DFT results

[r2SCAN+rVV10] Li4TeO5 (P-1), F substituting for O (site 5 of 5), 1 in 20: energy of substitution = -0.11 eV
[PBEsol] Ti-Nb-Mo compound TiNbMo (P3m1), (11-20)-oriented surface, 4.5 Å film: electronic density of states near the Fermi level (within about 0.2 eV) = 1.461 states/eV per atom
[r2SCAN] TiV3O6 (R3m), Mg substituting for V (site 1 of 3), 1 in 9 (remark: doubtful): unit cell dimension a = 5.979 Å, c = 18.29 Å, ⟨d_NN⟩ (dopant site, 3-fold coordination) = 1.938 Å, volume change per atom = -1.447 %
[rev-vdW-DF2] ordered MoTe1.5S0.5 (Cm): effective mass of electrons = 0.76 mₑ
[r2SCAN] B3N2As (P3m1), neutral B-on-As antisite (site 1 of 2), 48-atom cell: electronic density of states near the Fermi level (within about 0.4 eV) = 0.061 states/eV per atom
[HSE06] francium osmium fluoride (FrOsF6) (R-3), (11-20)-oriented surface, 8.1 Å film: net spin moment = 0.38 Bohr magnetons per atom
[r2SCAN+SOC] titanium tantalum silicide (TiTa2Si2) (P4/mbm), (100)-oriented surface, 13.2 Å film: electronic density of states near the Fermi level (within about 0.2 eV) = 0.552 states/eV per atom
[r2SCAN] ordered Hg0.4Zn0.6Se0.4S0.2Te0.4 (Cm): average volume per atom = 26.8 Å3/atom
[PBEsol] SnSi3C (Imm2): lowest zone-center optical phonon frequency (negative if imaginary) = 75.26 cm^-1
[EAM (force field)] D023 zirconium trialuminide (I4/mmm), (100)-oriented surface, 10.0 Å film: surface energy = 1.03 J/m2
[r2SCAN+rVV10] lanthanum nickel germanide (La3Ni3Ge2) (Cmcm), (110)-oriented surface, 7.8 Å film: surface energy = 1.28 J/m2
[r2SCAN] ordered YAs0.2Sb0.8 (I4/mmm), (001)-oriented surface, 15.1 Å film: electronic density of states near the Fermi level (within about 0.2 eV) = 0.102 states/eV per atom
[r2SCAN] Ir-Rh-Pt compound IrRh2Pt (P4/mmm): heat of formation = -0.05 eV/atom
[LDA] ThSi2-type yttrium disilicide (I41/amd), substitutional Ge impurity at the Si site, 1 in 20: electronic density of states near the Fermi level (within about 0.4 eV) = 0.429 states/eV per atom
[r2SCAN] V7Mo2 (C2/m), (100) surface, 9.0 Å film: surface energy = 3.05 J/m2
[HSE06] rhombohedral double perovskite TaBiBa2O6, substitutional Nb impurity at the Bi site, 1 in 4: unit cell dimension a = 5.998 Å, c = 14.67 Å, ⟨d_NN⟩ (dopant site, 6-fold coordination) = 2.195 Å, volume change per atom = -2.878 %
[PET-OMat-S (machine-learned potential)] Sc-Zn compound Sc2Zn (I4/mmm), (100)-oriented surface, 9.8 Å film: surface energy = 1.21 J/m2
[r2SCAN] zirconium nickel silicide (ZrNi2Si2) (I4/mmm), substitutional Mn impurity at the Ni site, 1 in 10: energy of substitution = 1.11 eV
[PBEsol] gold silver antimonide (Au4Ag7Sb) (C2/m): lowest zone-center optical phonon frequency (negative if imaginary) = 40.80 cm^-1
[HSE06] ordered TaW0.8Mo0.2 (P4/mmm), (101)-oriented surface, 12.6 Å film: calculated electronic band gap = 0.00 eV
[r2SCAN+SOC] Ru-Pt-Pd compound RuPt5Pd4 (P4/mmm), (110)-oriented surface, 7.7 Å film: work function Φ = 5.29 eV
[SevenNet-l3i5 (machine-learned potential)] Hf4C2AsS (P-6m2): bulk modulus = 167 GPa
[HSE06] δ-SnAu (P63/mmc), substitutional Si impurity at the Sn site, 4.17% Si (remark: doubtful): electronic density of states near the Fermi level (within about 0.4 eV) = 0.369 states/eV per atom
[r2SCAN] Sn2Ge4Te7 (R-3m): electronic density of states near the Fermi level (within about 0.4 eV) = 0.403 states/eV per atom
[HSE06] hafnium zirconium tin sulfide (HfZrSnS6), ultrathin sheet: electron affinity χ = 5.67 eV
[PBEsol] ordered ZnSnP1.5Sb0.5 (P1) (remark: doubtful: the gap is so narrow that the bands may be inverted): effective mass of electrons = 0.04 mₑ
[r2SCAN+D3(BJ)] ordered Zr0.5Ti0.5S2 (P2/m), ultrathin sheet, 1 layer: ionization energy = 6.43 eV
[HSE06] zirconium copper telluride (Zr6CuTe2) (P31m), substitutional S impurity at the Te site, 1 in 12: energy of substitution = -0.34 eV
[vdW-DF3-opt2] BaSbAsP (C2): average volume per atom = 28.5 Å3/atom
[HSE06] Sr-Zn-In compound SrZn2In (R3m), neutral interstitial B atom, 32-atom cell, from the pure elements (remark: doubtful: it includes the strain energy of another functional's geometry): energy of formation = 1.91 eV
[PBEsol] La-Ni-Ga compound La2NiGa6 (Fm-3m), (111)-oriented surface, 15.3 Å film: work function Φ = 3.96 eV
[rev-vdW-DF2] Sr2Cu4Ga3Sn (P-4m2): heat of formation = -0.30 eV/atom